## Ca2LaN2 (space group R-3m), (11-20) surface, 3.7 Å film
HSE06 results
E_vac − E_F: 1.81 eV